MS-PBEl run on Hf3MoC3N (space group Amm2) finished: average volume per atom = 11.6 Å3/atom
DFT (r2SCAN) run on ScTiIr (space group Pnma) finished: D(E) averaged from about 0.4 eV below to about 0.4 eV above E_F = 0.893 states/eV per atom
PET-OMat-S (machine-learned potential) run on In2Ga2STe5 (space group Cm) finished: average volume per atom = 34.1 Å3/atom
DFT (PBEsol) run on CaZrFe4Si4 (space group P4/mmm), neutral Zr-on-Fe antisite, 40-atom cell (remark: doubtful) finished: cell spin magnetic moment = 0.075 μ_B
PET-OMAD-S (machine-learned potential) run on rhombohedral TiWNb2C4(11-20) slab (space group No. 160), 4.6 Å slab finished: specific surface energy = 3.33 J m-2
N12-SX run on monoclinic Al2Ga3InP6 (space group No. 5) finished: theoretical electronic band gap = 2.48 eV
DFT (r2SCAN) run on orthorhombic Nb2Ba2O7 (space group No. 36), point defect Hf_Nb (6-fold site), sublattice concentration 1/8 (remark: doubtful: two programs disagree under PBEsol) finished: substitutional energy = 0.82 eV
DFT (r2SCAN) run on double perovskite CoFeLa2O6 (space group No. 148), point defect Ge_Co, sublattice concentration 1/4 finished: a-axis lattice constant = 5.509 angstrom, lattice constant c = 13.25 angstrom, mean dopant–neighbour distance over the 6 closest atoms = 1.889 angstrom, relative change in volume per atom = 1.142 %
DFT (r2SCAN) run on tetragonal NbHf2CN2(110) slab (space group No. 107), 9.0 Å slab finished: mean nearest-neighbor separation = 2.186 angstrom, film thickness (nucleus to nucleus) = 7.063 angstrom, shortest interatomic distance = 2.118 angstrom
MS1 run on alpha-chromium(311) slab, 6.4 Å slab (remark: doubtful: it includes the strain energy of another functional's geometry) finished: specific surface energy = 3.93 J m-2; vs experiment: Cr (Im-3m): mean surface energy 2.3 J/m² (solid at melting point)
PET-OMAD-S+D3(BJ) (machine-learned potential) run on orthorhombic AgYSSe (space group No. 35), point defect V_Y× (next to 4 S and 2 Se), 32-site supercell, all Δμ = 0 relative to the elemental phases finished: formation energy = 7.68 eV
r2SCAN-L run on cubic RhCr2 (space group No. 227), point defect Au_Rh, sublattice concentration 1/8 finished: D(E) averaged from about 0.4 eV below to about 0.4 eV above E_F = 0.936 states/eV per atom
HSE12s run on rhombohedral In4AuNi2(10-11) slab (space group No. 166), 10.7 Å slab finished: theoretical electronic band gap = 0.00 eV
DFT (r2SCAN) run on tetragonal GaNiV (space group No. 107), point defect Ni_V×, 27-site supercell, all Δμ = 0 relative to the elemental phases finished: formation energy = 0.58 eV
DFT (r2SCAN) run on cubic ScRbCs2F6(110) slab (space group No. 225), 9.9 Å slab finished: theoretical direct band gap = 6.334 eV
r2SCAN+D3(BJ)-ATM run on trigonal Ga2Cu2ScCa(11-20) slab (space group No. 164), 4.3 Å slab finished: specific surface energy = 1.55 J m-2
hybrid DFT (HSE06) run on tetragonal Mo4Nb5(100) slab (space group No. 139), 14.4 Å slab finished: theoretical electronic band gap = 0.00 eV
r2SCAN+D3(BJ) run on trigonal ordered Hf0.5Zr0.5Se1.5Te0.5 (space group No. 164), point defect V_Hf×, periodic cell with 36 atoms finished: average outward movement of the atoms coordinating the defect site = -0.070 angstrom, maximum host-atom displacement Δr_max = 0.215 angstrom
DFT (PBEsol) run on In2SSe2, 2D slab finished: theoretical maximum gap around the Fermi energy = 1.582 eV, theoretical E_gap (HOMO-LUMO) = 1.582 eV
DFT-LDA run on Bi2Sb2STe5 (space group Cm), sheet, 1 layer finished: hole effective mass (harmonic mean over directions) = 0.416 m_e
WC run on tetragonal ordered Ga0.25Al0.75As (space group No. 121), point defect Ga_Al× (site 2 of 2), periodic cell with 32 atoms (remark: doubtful) finished: theoretical maximum gap around the Fermi energy = 1.306 eV; vs experiment: undoped Ga0.25Al0.75As (alloy, F-43m): band gap 2.0 eV (300 K, indirect, Schottky barrier photoresponse)
DFT (r2SCAN) run on CaNbO3 (space group Pnma), (001) surface, 8.2 Å film finished: specific surface energy = 1.39 J m-2
r2SCAN+SOC run on trigonal PtBa6Sb2 (space group No. 157), point defect Ge_Sb, sublattice concentration 1/6 (remark: doubtful: it includes the strain energy of another functional's geometry) finished: substitutional energy = 1.30 eV
r2SCAN+D4 run on Ca4InSb (space group P4/mmm), neutral In vacancy, 24-atom cell finished: D(E) averaged from about 0.4 eV below to about 0.4 eV above E_F = 0.482 states/eV per atom
HISS run on tetragonal Ni5Co4(001) slab (space group No. 139), 5.2 Å slab (remark: doubtful: the run may have ended in a false, metastable or unconverged electronic or spin state) finished: net spin moment = 1.38 Bohr magnetons per atom
DFT (PBEsol) run on AlAg, (100)-oriented slab, slab thickness ca. 9 Å, Miller indices {110} in the underlying cubic lattice, Ga substitution at the outermost Al positions (remark: doubtful) finished: D(E) averaged from about 0.2 eV below to about 0.2 eV above E_F = 0.371 states/eV per atom
optB86b-vdW run on hexagonal magnesium boron nitride, point defect Pd_B, sublattice concentration 1/8 finished: cell spin magnetic moment = 1.001 μ_B, maximum local spin moment = 0.445 μ_B
hybrid DFT (HSE06) run on monoclinic Zr8N2O (space group No. 12), point defect V_N×, periodic cell with 33 atoms finished: D(E) averaged from about 0.4 eV below to about 0.4 eV above E_F = 0.495 states/eV per atom
DFT (r2SCAN) run on rhombohedral SnFeLa2O6 (space group No. 148) (remark: not the ground state) finished: maximum local spin moment = 3.550 μ_B
optB88-vdW run on Sc6Cu2O (space group P21/c) finished: theoretical E_gap (HOMO-LUMO) = 0.000 eV
hybrid DFT (HSE06) run on tetragonal MoHf4Ge3(100) slab (space group No. 140), 10.4 Å slab finished: theoretical electronic band gap = 0.00 eV
hybrid DFT (HSE06) run on FeCoAl (space group P3m1), neutral Fe-on-Co antisite (14-fold site), 36-atom cell finished: D(E) averaged from about 0.4 eV below to about 0.4 eV above E_F = 0.298 states/eV per atom, electron spin polarization in an energy window around E_F = -16.08 %, cell spin magnetic moment = 48.31 μ_B, maximum local spin moment = 3.139 μ_B